Calculated properties

[DFT-r2SCAN] magnesium iron chromium oxide (MgFeCr4O8) (Imm2, No. 44), point defect Fe_Cr^0 (site 2 of 2), 28 atoms per supercell: near-Fermi-level density of states (DOS, window half-width ≈ 0.4 eV) = 0.161 states/eV per atom, spin polarisation in the vicinity of the Fermi level = -35.27 %, cell spin magnetic moment = 6.981 μ_B, highest spin magnetic moment among all atomic sites = 3.822 μ_B
[DFT-r2SCAN] In4Ga3PAs6 (P1), neutral As interstitial, 28-atom cell: greatest distance moved by any host atom = 1.144 angstrom